At the GGA-PBEsol level, KSn$_3$Te$_4$ (potassium tin telluride) (space group Cmmm) shows a net magnetic moment of 0.00 μB/atom.
At the r²SCAN level, CaCu$_2$Si$_2$ (calcium copper silicide) (space group I4/mmm) shows a net magnetic moment of 0.00 μB/atom.
At the r2SCAN+rVV10 level, selenium nitride (Se$_4$N$_4$) (space group C2/c) shows a net magnetic moment of 0.00 μB/atom.
According to r²SCAN, Mn4Al3B2 (space group Cmmm) has a net magnetic moment of 0.00 μB/atom.